Simulation summary

antipolar orthorhombic (Pbca) Hf0.5Zr0.5O2 where V fills 12.5% and charge-compensating vacancies fill 3.12% of the cation sites, relaxed lattice parameters and positions (zero stress), one Zr14Hf13V4O64 SQS, no configurational averaging by DFT-LDA (remark: not checked against measurements) → calculated electronic band gap (counting any defect levels) 1.72 eV
self-trapped holes (peroxide, charge state +2) in amorphous Ga-Zn-O (Ga:Zn = 1:2), on atoms within a few Å of an O site at the top of the valence band, originally bonded to Zn at 1.89 Å, Zn at 1.94 Å, Zn at 1.96 Å, Zn at 1.97 Å, Fermi level at the conduction band minimum, against the perfect film by HISS (remark: a learned potential made the glass; not checked against measurements, and a related check on crystals missed; one site in one model) → defect formation energy E^f[X^q] for q = +2 5.81 eV
e + BCl2(AsH3) → BCl(AsH3)⁻ + Cl (gas-phase dissociative attachment, rearranged anion) by B2GP-PLYP-D3(BJ)//ωB97X-D3(BJ) (remark: not checked against measurements) → thermochemical threshold Eth(0 K) 0.72 eV
reaction cyclo[C(CH3)CH2CHCHCHCH]* → PhMe* + H* on Mo(110) by optB88-vdW//rev-vdW-DF2 (remark: not checked against measurements) → reaction energy for separately adsorbed reactants and products -0.95 eV
monoclinic zirconium dioxide, Zr-site Bi (BiZr), charge +1, atom: O with 1 Bi at 2.14 Å and 3 Zr at 2.21 to 2.31 Å, 2.1 Å from the defect by PBEsol ΔSCF on r2SCAN geometries (remark: such values missed their lab check) → O 1s core-level shift relative to the same site in the perfect crystal 0.37 eV, O 1s core-level binding energy shift relative to the average over O sites in the perfect crystal 0.59 eV
bare RuAl(110) surface, F atom (bonded to Mo, and to Al of the surface; F-Mo 2.26 Å, F-surface Al 1.81 Å; one of 2 alike) of intact adsorbed MoF6, coverage 1.00 × 10¹⁴ cm⁻² by r2SCAN ΔSCF on r2SCAN+rVV10 geometries (remark: not checked against measurements; partly dissociated, with a bond stretched by over 18%; at best metastable, as a reacted form is lower) → chemical shift of the fluorine 1s binding energy relative to fluorine bonded to molybdenum in MoF6 vapour, corrected by adding the work function of the adsorbate-free surface -4.16 eV, initial-state contribution to the fluorine 1s chemical shift from fluorine bonded to molybdenum in MoF6 vapour, corrected by adding the adsorbate-free substrate's work function -1.78 eV, electronic relaxation part of the work-function-corrected fluorine 1s XPS shift vs. F attached to Mo in MoF6 vapour (Φ of the adsorbate-free surface added) -2.38 eV
alpha-quartz SiO2 [P3221], Sn on Si's site next to interstitial H, charge -1, C1 symmetry, local vibrational mode: the 2nd highest of 2, a bend or wag of H across its bond to O, in a phonon gap by r2SCAN meta-GGA (remark: its lab check passed, but had no case like this; less sure, as it changed much in a smaller cell) → Δω_harm (¹⁶O → ¹⁸O at an O site 0.99 Å from the defect H) -17.1 1/cm
5-atom Cu cluster on β-Si3N4(0001) with 6.0 Si-H and 6.0 NH per nm², energetically preferred flat adsorption geometry by r2SCAN+rVV10 (remark: the flat form may be barely stable, or a saddle; the flat form isn't level) → shortest Cu-Cu distance in the cluster 2.30 Å, d_min(H_surf) 1.69 Å, sum of the Bader charges of the cluster atoms -0.05 e, net spin magnetization of the cluster by Hirshfeld partitioning 0.8 μ_B, cluster–support adhesion energy, E_adh (gas-phase cluster fixed in the adsorbed geometry as reference, positive for binding) 1.45 eV
hydroxylated alpha-Al2O3 (0001) surface with 15.3 bridging OH groups per square nanometre, reaction O-H* + AlBr3 → O-AlBr2* + HBr (first ligand exchange), surface cell area 1.37 nm² by ωB97M-V//r2SCAN+rVV10 (remark: r2SCAN+rVV10 missed its lab check on barriers) → Ea from the adsorbed state 1.26 eV, transition state energy with respect to the isolated reactants -1.75 eV, ΔE‡_rev (adsorbed products) 0.37 eV, max(Ej − Ei) over all states i and later states j of the reaction path, including the desorbed state 1.37 eV
Ru(0001) (clean surface), surface Ru atom (bonded to 9 Ru, and to F of the adsorbate; level with the adsorbate-free surface's top heavy atom; one of 3 alike) beside intact adsorbed HfF4, coverage 0.99 × 10¹⁴ cm⁻² by RPBE ΔSCF on r2SCAN+rVV10 geometries (remark: its lab check passed, but had no case like this) → Fermi-referenced Ru 3d5/2 XPS binding energy calibrated to a single measured peak 279.82 eV, Ru 3d5/2 core-level shift with respect to the substrate line -0.18 eV
beta-Ga2O3 [C2/m], C on O's site next to N on O's site, charge +3, on the O site with 3 Ga at 1.84 to 1.94 Å, atom: O with 1 C at 1.38 Å and 2 Ga at 2.05 Å, 1.4 Å from the defect by r2SCAN meta-GGA → O Bader charge q (ground state) -1.24 e, Δq_Bader(O) relative to the pristine bulk 0.06 e
a-InGaZnO4 (cooling rate 3 K/ps), O atom (bonded to 1 In, 1 Ga and 2 Zn; 3.61 Å from the defect) at an O vacancy holding one H (charge +1; as H on metal; the missing O was bonded to 1 In, 1 Ga and 2 Zn; nearest metals Zn at 1.7 Å, Zn at 1.8 Å, Ga at 2.1 Å, In at 3.0 Å and Zn at 3.2 Å) by HSE06 on r2SCAN geometries (remark: such values missed their lab check; a learned potential made the glass; includes a lasting rearrangement of the glass) → ¹⁷O NMR quadrupolar coupling parameter C_Q -4.28 MHz
perovskite LaAlO3, (001) film at -1% biaxial strain, space group I4/mcm, pseudocubic axes a ≤ b by DFT (PBEsol) (remark: the same calculation in PBEsol on the r2SCAN+rVV10 structure missed its lab check) → ε∞ along a 4.72, high-frequency dielectric constant along b 4.72, c-axis electronic dielectric constant 4.89
adlayer of iPr-dad on Ni-terminated δ-Ni2Si(100) (axes b < a < c), 1.57 nm² cell, iPr-dad: 1,4-diisopropyl-1,4-diazabutadiene by rev-vdW-DF2 (remark: the surface itself rearranges) → φ (coverage 1.9 nm⁻²) 3.45 eV, adsorbate Bader charge, averaged over the adlayer, at 1.9 adsorbates/nm² -0.60 e
polar orthorhombic (Pca21) ZrO2 with Sc on 6.25% of the cation sites and compensating vacancies on 1.56% of the O sites, (111) layer biaxially strained by +3%, one Zr30Sc2O63 quasirandom cell, no configurational averaging by r2SCAN+rVV10 (remark: not checked against measurements; the polar phase is strongly distorted) → mean strain-clamped static permittivity, electronic plus ionic 34.4, static dielectric constant normal to the film at fixed strain 35.7, tr(ε∞)/3 4.97, long-axis (a) static dielectric constant, strain-clamped 22.0, low-frequency dielectric constant along [010], clamped cell 34.5, static relative permittivity εr along the polar c-axis at constant strain 46.8
Cu [Fm-3m], cleavage through a sheet of Sn on Cu sites in the (111) plane, 4.52 Sn per nm² or 1 per 4 primitive cells of the plane, neutral cell, cut between atomic planes 2.06 Å apart by r2SCAN meta-GGA → unrelaxed cleavage energy at full separation 2.266 J m-2